Calculated properties

[PBEsol] Sc-Cu compound Sc2Cu (space group I4/mmm): single-crystal elastic constant C13 = 55.52 GPa, single-crystal elastic constant C33 = 107.0 GPa, single-crystal elastic constant C44 = 42.34 GPa, Poisson's ratio (Voigt–Reuss–Hill average) = 0.295, v_L (polycrystal) = 5.233 km s⁻¹, polycrystalline transverse sound velocity = 2.820 km s⁻¹
[r2SCAN] Cr-Ir-Pd compound CrIrPd6 (space group P4/mmm) (remark: doubtful): single-crystal elastic constant C13 = 157.2 GPa, single-crystal elastic constant C33 = 248.8 GPa, single-crystal elastic constant C44 = 99.72 GPa, maximum site-projected spin moment = 3.554 μB, Poisson's ratio (Voigt–Reuss–Hill average) = 0.331, v_L (polycrystal) = 4.800 km s⁻¹
[PBEsol] Sc2Mn3Fe (space group P63/mmc): single-crystal elastic constant C13 = 120.8 GPa, single-crystal elastic constant C33 = 298.1 GPa, single-crystal elastic constant C44 = 51.73 GPa, maximum site-projected spin moment = 0.972 μB, Poisson's ratio (Voigt–Reuss–Hill average) = 0.361, v_L (polycrystal) = 6.235 km s⁻¹
[PBEsol] ScPtPd2 (space group P4/mmm): single-crystal elastic constant C13 = 150.7 GPa, single-crystal elastic constant C33 = 259.8 GPa, single-crystal elastic constant C44 = 109.9 GPa, Poisson's ratio (Voigt–Reuss–Hill average) = 0.309, v_L (polycrystal) = 4.920 km s⁻¹, polycrystalline transverse sound velocity = 2.586 km s⁻¹
[PBEsol] Sc-Co-Cu compound Sc4CoCu3 (space group P4/mmm): single-crystal elastic constant C13 = 80.56 GPa, single-crystal elastic constant C33 = 149.4 GPa, single-crystal elastic constant C44 = 50.35 GPa, maximum site-projected spin moment = 0.524 μB, Poisson's ratio (Voigt–Reuss–Hill average) = 0.312, v_L (polycrystal) = 5.421 km s⁻¹
[HSEsol] Mo-Fe-Ga compound MoFeGa (space group I4mm) (remark: doubtful): single-crystal elastic constant C13 = 197.7 GPa, single-crystal elastic constant C33 = 337.1 GPa, single-crystal elastic constant C44 = 152.3 GPa, Poisson's ratio (Voigt–Reuss–Hill average) = 0.293, v_L (polycrystal) = 6.464 km s⁻¹, polycrystalline transverse sound velocity = 3.498 km s⁻¹
[HSE06] Nb-Cu-Al compound NbCu2Al (space group P4/mmm): single-crystal elastic constant C13 = 121.6 GPa, single-crystal elastic constant C33 = 183.6 GPa, single-crystal elastic constant C44 = 118.8 GPa, Poisson's ratio (Voigt–Reuss–Hill average) = 0.296
[vdW-DF-C09] LuAuO2 (space group R-3m): single-crystal elastic constant C13 = 106.3 GPa, single-crystal elastic constant C33 = 313.2 GPa, single-crystal elastic constant C44 = 4.76 GPa, Poisson's ratio (Voigt–Reuss–Hill average) = 0.410